First-principles data

1. ordered Cs₂MgSn₀.₅Si₀.₅ in Amm2: PBEsol atomic volume 42.8 Å³/atom
2. Ca₂VO₃ in Immm, -0.8% uniaxial strain along [010]: PET-OMat-S (machine-learned potential) max. Γ phonon freq. (computed cell) 482.9 1/cm, strain energy 0.588 meV/atom, applied uniaxial stress (σ > 0 for tension) -1.831 GPa